Simulation summary

| compound | space group | method | calculated band-gap energy [eV] |
|---|---|---|---|
| LiNbO2 | P63/mmc | evGW0 | 2.54 |